Calculated properties

## AlCo2B2(010) in Cmmm, #65, top layer Co, then B
r²SCAN results
work function φ: 4.7 eV

## K3Nb3O12B2(10-11) in P-62m, #189, top layer a half layer of NbO, then K, from the bulk band edges
HSE06 results
ionization potential (IP): 6.4 eV

## Ba7Bi3O2 in I4/mmm, (101) surface, ending in half a plane of Ba over BaO
r2SCAN+rVV10 results
surface energy: 0.6 J/m2

## fergusonite YNbO4 in C2/c, interstitial H, in the growth that favours it most
r2SCAN with HSE06 band edges results
remark: further charges may be stable
ΔHf (EF = E_VBM + Eg/2): 0.75 eV

## zinc-blende AlAs, v_As–O_As pair
r²SCAN results
remark: the host may rearrange around O_As–v_As(-1); O_As–v_As can rearrange into a lower defect
binding energy (positive = bound) for (O_As–v_As)′ from O_As× + v_As′: 1.24 eV

## zinc-blende CdTe in F-43m, #216, P_Te–P_Te pair
HSE06 results
remark: a lower state of P_Te–P_Te(+1) may be missing
(+1/+2) double donor level above the valence band: 0.17 eV
(+1/+2) double donor level below the conduction band: 1.34 eV
(-2/+1) transition level above the valence band: 0.55 eV
(-2/+1) transition level below the conduction band: 0.96 eV

## Ta2AuSe6 in C2/m, #12
r2SCAN+rVV10 results
energy cost of exfoliation per unit area (ΔE_exf): 22.1 meV Å⁻²
exfoliation energy: 81 meV/atom
Fermi-level DOS of the isolated layer: 0.29 per eV per atom
single-layer work function Φ: 4.93 eV
monolayer thickness excluding van der Waals radii: 3.93 Å

## AlN in P42/mnm, #136, Eu_Al center
r2SCAN with HSE06 band edges results
(0/+1) donor level above the valence band: 0.76 eV
(0/+1) donor level below the conduction band: 4.44 eV
(-1/0) acceptor level above the valence band: 3.51 eV
(-1/0) acceptor level below the conduction band: 1.69 eV

## Ag2HgGeS4 in I-42m, Ge vacancy, in the growth that favours it most
r2SCAN with HSE06 band edges results
remark: further charges may be stable
ΔHf (EF = E_VBM + Eg/2): 1.75 eV

## β-PbO in Pbcm, (201) surface, ending in Pb over half a plane of O and Pb, from the bulk band edges
r2SCAN+rVV10 results
ionization potential (IP): 5.2 eV

## GaSr3N3 in P63/m, #176
r2SCAN with HSE06 band edges results
p-type Fermi-level pinning energy relative to the valence band maximum: 1.01 eV
EC − EF at the n-type dopability limit: -1.36 eV

## ilmenite-type MnSnO3 in R-3, (0001) surface, ending in Mn over 3 O, from the bulk band edges
r2SCAN+U results
E_vac − E_CBM: 3.4 eV

## Mg(VxAl1−x)2O4 (x = 0.625) in I41/a, #88, substitutionally disordered alloy
r2SCAN+U results
V/N: 10 A^3/atom

## Al3Cu2(11-20) in P-3m1, #164, top layer Al3Cu2, then Al3Cu2
r²SCAN results
surface energy: 1.1 J/m2

## rock-salt ScP in Fm-3m, (111) surface, ending in half a plane of P over Sc
r²SCAN results
scalar surface stress ½ Tr f (positive if tensile): -0.8 N/m

## (SrxCa1−x)2CuO3 (x = 0.75) in Immm, #71, substitutionally disordered alloy
r²SCAN results
formation energy per atom: -2.3 eV atom⁻¹